Calculated properties

According to r²SCAN, Nb5V in C2/m, monoclinic has a volume dependence of the magnetic moment, ∂ln m/∂ln V of 3.35 and a bulk modulus (K) of 161 GPa.

At the r²SCAN+rVV10 level, NbMoSe4 in P-6m2, hexagonal shows a volume dependence of the magnetic moment, ∂ln m/∂ln V of 1.39 and a bulk modulus (K) of 34.6 GPa.

According to r²SCAN, Mn4Al13Si4 in F-43m, cubic has a volume dependence of the magnetic moment, ∂ln m/∂ln V of 6.02 and a bulk modulus (K) of 104 GPa.

According to r²SCAN, V3Ni12Al in P-6m2 has a volume dependence of the magnetic moment, ∂ln m/∂ln V of 3.68 and a bulk modulus (K) of 227 GPa.

At the r²SCAN+rVV10 level, La4AuTe3 in Cmmm shows a volume dependence of the magnetic moment, ∂ln m/∂ln V of 5.87 and a bulk modulus (K) of 58.2 GPa.

At the r²SCAN level, Sc2Zr3C4 in C2/m, monoclinic shows a volume dependence of the magnetic moment, ∂ln m/∂ln V of 4.75 and a bulk modulus (K) of 157 GPa.

At the r²SCAN+U level, MnOF in C2/m, monoclinic shows a volume dependence of the magnetic moment, ∂ln m/∂ln V of 0.17 and a bulk modulus (K) of 110 GPa.

At the r²SCAN level, Sc6Mg5Ge in Cmmm shows a volume dependence of the magnetic moment, ∂ln m/∂ln V of 1.69 and a bulk modulus (K) of 56.1 GPa.

At the r²SCAN level, Ni9Ga2Te in P4/mmm, tetragonal shows a volume dependence of the magnetic moment, ∂ln m/∂ln V of 3.40 and a bulk modulus (K) of 189 GPa.

According to r²SCAN, V4C2SbS in P-6m2, hexagonal has a volume dependence of the magnetic moment, ∂ln m/∂ln V of 7.46 and a bulk modulus (K) of 150 GPa.

At the r²SCAN+U level, Mn3V(PO4)4 in Pm, monoclinic shows a volume dependence of the magnetic moment, ∂ln m/∂ln V of 0.15 and a bulk modulus (K) of 52.4 GPa.

At the r²SCAN level, LaYSc4 in Cmcm, orthorhombic shows a volume dependence of the magnetic moment, ∂ln m/∂ln V of 3.39 and a bulk modulus (K) of 43.7 GPa.

At the r²SCAN level, VCrPd4 in P4/mmm, tetragonal shows a volume dependence of the magnetic moment, ∂ln m/∂ln V of 1.07 and a bulk modulus (K) of 175 GPa.

According to r²SCAN, YFeRhSi2 in I-4m2, tetragonal has a volume dependence of the magnetic moment, ∂ln m/∂ln V of 5.15 and a bulk modulus (K) of 133 GPa.

At the r²SCAN level, TiV7 in R-3m, rhombohedral shows a volume dependence of the magnetic moment, ∂ln m/∂ln V of 5.16 and a bulk modulus (K) of 126 GPa.

According to r²SCAN, Zr2FeIr3 in R-3m, rhombohedral has a volume dependence of the magnetic moment, ∂ln m/∂ln V of 0.87 and a bulk modulus (K) of 228 GPa.

According to r²SCAN, TiRu7O16 in Immm has a volume dependence of the magnetic moment, ∂ln m/∂ln V of 1.83 and a bulk modulus (K) of 258 GPa.

According to r²SCAN+U, Ni2MnFe3(PO4)6 in R3, rhombohedral has a volume dependence of the magnetic moment, ∂ln m/∂ln V of 0.54 and a bulk modulus (K) of 135 GPa.

According to r²SCAN, Sr5Ag2Zn in I4/mcm has a volume dependence of the magnetic moment, ∂ln m/∂ln V of -1.38 and a bulk modulus (K) of 22.9 GPa.

According to r²SCAN, TiV3In2C2 in P3m1, trigonal has a volume dependence of the magnetic moment, ∂ln m/∂ln V of 14.1 and a bulk modulus (K) of 139 GPa.

At the r²SCAN level, NbCoNiAl in F-43m shows a volume dependence of the magnetic moment, ∂ln m/∂ln V of 0.99 and a bulk modulus (K) of 189 GPa.

According to r²SCAN, pyrite-type rhodium dioxide has a volume dependence of the magnetic moment, ∂ln m/∂ln V of 2.01 and a bulk modulus (K) of 283 GPa.

At the r²SCAN level, G-phase Hf6Co16Si7 shows a volume dependence of the magnetic moment, ∂ln m/∂ln V of 2.72 and a bulk modulus (K) of 206 GPa.

At the r²SCAN level, V6PtSn in Pm-3, cubic shows a volume dependence of the magnetic moment, ∂ln m/∂ln V of 6.29 and a bulk modulus (K) of 151 GPa.

At the r²SCAN level, Ti2In in I4/mmm shows a volume dependence of the magnetic moment, ∂ln m/∂ln V of 2.43 and a bulk modulus (K) of 104 GPa.

At the r²SCAN level, HfZr2Fe2Pd2As4 in Pm, monoclinic shows a volume dependence of the magnetic moment, ∂ln m/∂ln V of 1.20 and a bulk modulus (K) of 122 GPa.

According to r²SCAN, LaMnFeC2 in I-4m2, tetragonal has a volume dependence of the magnetic moment, ∂ln m/∂ln V of 0.85 and a bulk modulus (K) of 161 GPa.

At the r²SCAN level, Y3ZnAl3 in C2/m, monoclinic shows a volume dependence of the magnetic moment, ∂ln m/∂ln V of -0.12 and a bulk modulus (K) of 69.7 GPa.

At the r²SCAN level, Mn2AsTe in P-6m2, hexagonal shows a volume dependence of the magnetic moment, ∂ln m/∂ln V of 0.43 and a bulk modulus (K) of 63.9 GPa.

According to r²SCAN, Fe6GaGe in P-6m2, hexagonal has a volume dependence of the magnetic moment, ∂ln m/∂ln V of 0.84 and a bulk modulus (K) of 140 GPa.

At the r²SCAN level, Nb4FeP in P4/mcc shows a volume dependence of the magnetic moment, ∂ln m/∂ln V of 2.69 and a bulk modulus (K) of 193 GPa.

At the r²SCAN level, TiMnCoPt in Pmmm, orthorhombic shows a volume dependence of the magnetic moment, ∂ln m/∂ln V of 1.04 and a bulk modulus (K) of 158 GPa.